First-principles data

Formula & Symmetry & Functional & Result \\
\hline
ScPtAgZn & F-43m & MACE-MPA-0 (machine-learned potential) & G_VRH 14.19 GPa; E_VRH 40.74 GPa; elastic stiffness coefficient c11 105.1 GPa; elastic stiffness coefficient c12 104.3 GPa; elastic stiffness coefficient c44 45.48 GPa; ν_VRH 0.435 \\
In2MgY3Zn3 & Amm2 & PET-OMAD-S (machine-learned potential) & G_VRH 37.73 GPa; E_VRH 94.46 GPa; maximum phonon frequency at Γ (simulation cell) 253.0 cm^-1; energy relative to the composition-weighted average of MgYZn and InYZn in their P-62m forms -26.34 meV atom⁻¹; ν_VRH 0.252; longitudinal wave velocity of the polycrystalline aggregate 4.303 km s⁻¹ \\
BaBiCuSe3 & P2_1/m & PBEsol & G_VRH 23.34 GPa; E_VRH 59.37 GPa; ν_VRH 0.272; longitudinal wave velocity of the polycrystalline aggregate 3.364 km s⁻¹; transverse acoustic velocity v_T in polycrystalline form 1.884 km s⁻¹ \\
Cr8Mn3Si5 & Pm-3m & MACE-MPA-0 (machine-learned potential) & G_VRH 58.35 GPa; E_VRH 153.8 GPa; elastic stiffness coefficient c11 181.0 GPa; elastic stiffness coefficient c12 120.4 GPa; elastic stiffness coefficient c44 90.29 GPa; maximum phonon frequency at Γ (simulation cell) 357.3 cm^-1 \\
Al6Cu2RuW & Amm2 & PET-OMAD-S (machine-learned potential) & G_VRH 43.00 GPa; E_VRH 116.9 GPa; ν_VRH 0.359; longitudinal wave velocity of the polycrystalline aggregate 5.350 km s⁻¹; transverse acoustic velocity v_T in polycrystalline form 2.508 km s⁻¹; θ_D^el 349.2 K \\
Hg4PdZr3 & I4/mmm & MACE-MPA-0 (machine-learned potential) & G_VRH 26.57 GPa; E_VRH 72.45 GPa; maximum phonon frequency at Γ (simulation cell) 162.8 cm^-1; ν_VRH 0.363; longitudinal wave velocity of the polycrystalline aggregate 3.242 km s⁻¹; transverse acoustic velocity v_T in polycrystalline form 1.502 km s⁻¹ \\
Al2AsGaIn3P5 & Cm & PET-OMAD-S (machine-learned potential) & G_VRH 33.65 GPa; E_VRH 87.00 GPa; maximum phonon frequency at Γ (simulation cell) 430.4 cm^-1; energy relative to the composition-weighted average of In3GaAl2As6 and In3GaAl2P6 in their Cm forms 6.998 meV atom⁻¹; ν_VRH 0.293; Vickers hardness H_V from an empirical formula 5.081 GPa \\
Ge2Si3Sn & I-4m2 & LDA & G_VRH 52.86 GPa; E_VRH 129.4 GPa; elastic stiffness coefficient c11 157.7 GPa; elastic stiffness coefficient c12 26.16 GPa; elastic stiffness coefficient c13 50.99 GPa \\
In6NP3As2 & Cm & GFN1-xTB (tight binding) & G_VRH 18.92 GPa; E_VRH 51.25 GPa; ν_VRH 0.354; Vickers hardness H_V from an empirical formula 2.857 GPa \\
AgHg2InSe4 & I-42m & PET-MAD-S 1.6 (machine-learned potential) & G_VRH 10.58 GPa; E_VRH 29.52 GPa; elastic stiffness coefficient c11 54.48 GPa; elastic stiffness coefficient c12 44.81 GPa; elastic stiffness coefficient c13 42.97 GPa; elastic stiffness coefficient c33 54.36 GPa \\
Ga3InSSe2Te & Pm & PET-OMAD-S+D3(BJ) (machine-learned potential) & G_VRH 18.30 GPa; E_VRH 46.46 GPa; maximum phonon frequency at Γ (simulation cell) 317.3 cm^-1; energy relative to the composition-weighted average of In4TeSe2S and Ga4TeSe2S in their Pm forms 24.54 meV atom⁻¹; ν_VRH 0.270 \\
Fe5GaV4 & P4/mmm & PET-OMat-S (machine-learned potential) & G_VRH 66.11 GPa; E_VRH 177.0 GPa; elastic stiffness coefficient c11 239.4 GPa; elastic stiffness coefficient c12 158.3 GPa; elastic stiffness coefficient c13 149.2 GPa; elastic stiffness coefficient c33 249.4 GPa \\
Ba3CaO4 & Pm-3m & rigid-ion Morse (force field) & G_VRH 32.70 GPa; E_VRH 83.51 GPa; elastic stiffness coefficient c11 146.5 GPa; elastic stiffness coefficient c12 20.38 GPa; elastic stiffness coefficient c44 20.38 GPa; ν_VRH 0.277 \\
BaPtTe & Cmcm & PBEsol & G_VRH 28.13 GPa; E_VRH 73.73 GPa; ν_VRH 0.311; longitudinal wave velocity of the polycrystalline aggregate 3.362 km s⁻¹; transverse acoustic velocity v_T in polycrystalline form 1.762 km s⁻¹; θ_D^el 193.0 K \\
CoPtCu & P4mm & SevenNet-0 (machine-learned potential) & G_VRH 53.71 GPa; E_VRH 146.4 GPa; elastic stiffness coefficient c11 288.3 GPa; elastic stiffness coefficient c12 106.2 GPa; elastic stiffness coefficient c13 154.9 GPa; elastic stiffness coefficient c33 201.4 GPa \\
AlPt2SiZn4 & P-6m2 & PET-OMAD-S (machine-learned potential) & G_VRH 46.51 GPa; E_VRH 124.9 GPa; elastic stiffness coefficient c11 228.7 GPa; elastic stiffness coefficient c12 128.9 GPa; elastic stiffness coefficient c13 65.51 GPa; elastic stiffness coefficient c33 225.2 GPa \\
HfIr2Mg & P4/mmm & PET-MAD-S 1.6 (machine-learned potential) & G_VRH 69.48 GPa; E_VRH 182.5 GPa; elastic stiffness coefficient c11 228.5 GPa; elastic stiffness coefficient c12 186.8 GPa; elastic stiffness coefficient c13 95.35 GPa; elastic stiffness coefficient c33 259.1 GPa \\
AsCdCs2K2P & R3m & SevenNet-l3i5 (machine-learned potential) & G_VRH 5.36 GPa; E_VRH 14.19 GPa; maximum phonon frequency at Γ (simulation cell) 303.2 cm^-1; energy relative to the composition-weighted average of Cs2K2CdP2 and Cs2K2CdAs2 in their R-3m forms -3.156 meV atom⁻¹; ν_VRH 0.323; longitudinal wave velocity of the polycrystalline aggregate 2.589 km s⁻¹ \\
AgPt2Te3 & P-3m1 & MACE-MPA-0 (machine-learned potential) & G_VRH 13.68 GPa; E_VRH 37.67 GPa; elastic stiffness coefficient c11 96.99 GPa; elastic stiffness coefficient c12 43.31 GPa; elastic stiffness coefficient c13 36.82 GPa; elastic stiffness coefficient c33 54.97 GPa \\
Ga3Y2Zn & P3m1 & PET-MAD-S 1.6 (machine-learned potential) & G_VRH 46.54 GPa; E_VRH 114.3 GPa; elastic stiffness coefficient c11 151.2 GPa; elastic stiffness coefficient c12 34.33 GPa; elastic stiffness coefficient c13 54.98 GPa; elastic stiffness coefficient c33 72.10 GPa \\
Mg2O3Zn & C2/c & MACE-MPA-0 (machine-learned potential) & G_VRH 93.27 GPa; E_VRH 233.6 GPa; ν_VRH 0.252; longitudinal wave velocity of the polycrystalline aggregate 7.848 km s⁻¹; transverse acoustic velocity v_T in polycrystalline form 4.517 km s⁻¹; θ_D^el 697.7 K \\
HgTe2Zn & P3m1 & MACE-MPA-0 (machine-learned potential) & G_VRH 16.28 GPa; E_VRH 42.88 GPa; elastic stiffness coefficient c11 62.08 GPa; elastic stiffness coefficient c12 32.18 GPa; elastic stiffness coefficient c13 22.88 GPa; elastic stiffness coefficient c33 72.19 GPa \\
Cs2ScCoBr6 & P-3m1 & MACE-MPA-0+D3(BJ) (machine-learned potential) & G_VRH 7.27 GPa; E_VRH 18.58 GPa; elastic stiffness coefficient c11 24.86 GPa; elastic stiffness coefficient c12 9.29 GPa; elastic stiffness coefficient c13 6.72 GPa; elastic stiffness coefficient c33 30.25 GPa \\
Al3MnSi2Y3 & P-62m & SevenNet-0 (machine-learned potential) & G_VRH 30.98 GPa; E_VRH 81.17 GPa; elastic stiffness coefficient c11 93.85 GPa; elastic stiffness coefficient c12 50.00 GPa; elastic stiffness coefficient c13 57.36 GPa; elastic stiffness coefficient c33 138.2 GPa \\